DFT results

Compound & Case & Method & Smallest bond length between C of the adsorbate and Mo of the surface [angstrom] & Smallest bond length between H of the adsorbate and Mo of the surface [angstrom] & Smallest bond length between O of the adsorbate and Mo of the surface [angstrom] & Longest C-H bond length in the adsorbate [angstrom] & C–C bond distance in the adsorbate [angstrom] & C-O bond length of the adsorbed species [angstrom] \\
\hline
CH$_{3}$CHOH on Mo(110) at an initial Cp coverage of 2.3 nm⁻² & slab area 1.75 × 10⁻¹⁴ cm² per cell & rev-vdW-DF2 & 2.26 & 2.03 & 2.28 & 1.16 & 1.53 & 1.50 \\